At the the study of a defect (r2SCAN+rVV10, against HSE06's band edges) level, the point defect $\mathrm{H_{i}}$ in AgCd$_{2}$AlTe$_{4}$ (I$\bar{4}$2m) shows a ΔH$_{f}$ of the defect at E$_{F}$ = E$_{VBM}$ + E$_{g}$/2 in its most favorable growth limit of 1.86 eV.

According to r²SCAN, the (010) surface of Ti2TaC3 (Immm) has a work function φ of 3.86 eV.

At the r2SCAN+rVV10 level, the (100) surface plane of kesterite AgCuZnSnSe$_{4}$ shows a surface formation energy of 0.68 J m⁻².

At the G₀W₀@r2SCAN (with r2SCAN's spin-orbit coupling added) level, Cs$_{2}$Pd$_{3}$Se$_{4}$ (Fmmm) shows a calculated minimum direct band gap (G0W0+SOC) of 2.07 eV and a calculated G₀W₀+SOC gap difference E$_{g}$(direct) − E$_{g}$(fundamental) of 0.10 eV.

According to r²SCAN, CuAl$_{2}$Cr$_{3}$S$_{8}$ (R3m) has an E$_{form}$ of -1.10 eV/atom.

According to HSE06, pyroxene-type BiGaO$_{3}$ has a mean atomic volume of 14.0 Å³/atom.

At the r2SCAN+U level, NiTiTeO6 (P-31c) shows a mass density of 5.56 g cm⁻³ and an E$_{compound}$ − E$_{competing}$ phases of 56 meV/atom.

At the r²SCAN level, Rh$_{7}$Pt$_{3}$ (C2/m) shows a mass density of 15.28 g cm⁻³, an E$_{compound}$ − E$_{competing}$ phases of 4 meV/atom, a cohesive energy of 5.51 eV/atom and a Fermi-level density of states of 1.51 per eV per atom.

At the band alignment in G0W0 (on r2SCAN's bands) level, the (001) surface plane of melilite-type Ba$_{2}$CdGe$_{2}$O$_{7}$ (remark: about 2.7 eV less on a face of like energy; a learned potential puts a cut that couldn't be used 0.10 J/m² lower) shows a conduction-band discontinuity ΔE$_{C}$ with respect to CdTe (one-shot GW, lowest-energy surface) of 4.73 eV.

At the r²SCAN level, rocksalt ZnS shows a net magnetization of 0.00 μ_B/atom.

At the RPBE level, BaMg$_{6}$Ge$_{2}$ (P4/mmm) (compare: mixture) shows a RPBE equilibrium volume of 25.14 Å³/atom and a RPBE enthalpy of formation ΔH$_{f}$ at 0 K of -0.247 eV/atom.

According to r²SCAN, the (101) surface plane of MnRh$_{5}$Zn$_{6}$ (Immm) has a surface formation energy of 1.88 J m⁻².

At the r2SCAN+D4 level, Ta$_{2}$PtSe$_{7}$ (C2/m) shows an elastic shear modulus of 22 GPa and a modulus of elasticity in tension of 54 GPa.

At the HSE06 level, Gd$_{2}$W$_{4}$O$_{15}$ (P2$_{1}$/c) shows a calculated VBM–CBM gap of 5.48 eV.

At the r2SCAN+rVV10 level, the (001) surface plane of La$_{2}$SbTe$_{3}$ (P$\bar{4}$m2) shows a work function φ of 5.00 eV.

According to r2SCAN+rVV10, SmErO3 (Pnma) (remark: 4f moments left out) has a net magnetization of 0.00 μ_B/atom.

At the r²SCAN level, Mg2O(SO4) (C2/m) shows a mass density of 2.64 g cm⁻³, an E$_{compound}$ − E$_{competing}$ phases of 50 meV/atom and a cohesive energy of 4.86 eV/atom.

According to r²SCAN, CuO (P4$_{2}$/mmc) has a maximum magnetic moment on an individual atom of 0.58 μ_B, a saturation magnetization of 0.00 T and a lowest energy among non-FM spin configurations, referenced to FM of -39 meV per magnetic atom. In the lab, CuO (C2/c) shows an ordered moment of 0.6 μB (for Cu, approximate).

At the r²SCAN level, the (100) surface plane of Sr$_{2}$ZnWO$_{6}$ (P2$_{1}$/c) (remark: perhaps lowered by a distortion) shows a surface formation energy of 1.07 J m⁻².

At the r²SCAN level, La$_{16}$MnO$_{16}$Se$_{3}$S$_{8}$ (Fmm2) shows a K$_{0}$ of 84 GPa.

At the r2SCAN+rVV10 level, NbSeS (Pnnm) (remark: the magnetic order is undecided) shows a net magnetization of 0.28 μ_B/atom.

At the r2SCAN+rVV10 level, La(CN$_{2}$)F (Cmcm) shows a net magnetization of 0.00 μ_B/atom.

According to r2SCANh, chalcopyrite BeSiAs$_{2}$ has an E$_{form}$ of -0.31 eV/atom.

According to RPBE, the (010) surface plane of NbGaGe (Cmcm) has a N adsorption energy (RPBE) of 0.63 eV.